{"formula": "hexagonal InBN2", "sg": "P-6m2", "xc": "vdW-DF-C09", "remark": "doubtful: it relaxed to a cell whose proportions differ from the given one's by over 8%; without LO-TO splitting", "maximum zone-center phonon frequency (no LO-TO splitting) [1/cm]": 873}
{"formula": "trigonal Cd2PI", "sg": "P3m1", "case": "-2.4% biaxial strain in the (0001) plane", "xc": "rev-vdW-DF2", "remark": "without LO-TO splitting", "maximum zone-center phonon frequency (no LO-TO splitting) [1/cm]": 298}
{"formula": "HgZn3S4", "sg": "P-4m2", "xc": "PBE+D3(BJ)", "remark": "without LO-TO splitting", "maximum zone-center phonon frequency (no LO-TO splitting) [1/cm]": 325}
{"formula": "trigonal Sn2Ge3Si3", "sg": "P3m1", "xc": "LDA", "remark": "without LO-TO splitting", "maximum zone-center phonon frequency (no LO-TO splitting) [1/cm]": 437}